{"compound": "intermetallic Y3Ru2Zn3", "space_group": "Cmcm", "system": "99Ru Mössbauer spectrum", "method": "r2SCAN meta-GGA", "δ_IS (Ru, rel. to Ru metal) [mm/s]": -0.16, "Ru quadrupole interaction eQV_zz [mm/s]": 0.39, "EFG tensor eigenvalue V_zz for Ru [×10²¹ V/m²]": 5.01, "EFG asymmetry (Ru)": 0.65}
{"compound": "V2C (divanadium carbide)", "space_group": "Pnma", "method": "r2SCAN meta-GGA", "remark": "metallic, and in good metals electrons carry most of the heat", "K/μ": 1.84, "longitudinal wave velocity [km/s]": 8.50, "speed of sound (transverse waves) [km/s]": 4.77, "Debye sound velocity v_D [km/s]": 5.31, "Debye temperature [K]": 716, "κ_ph,min [W/mK]": 2.1, "measured": "VC0.5 (alloy, orthorhombic, Pbcn): Debye temperature 490 K (calorimetric)"}